crystal, theory, interlayer distance at the interface [Å]
ZrO2(−111) (baddeleyite type)–Zn(0001) interface, r2SCAN+rVV10, 2.26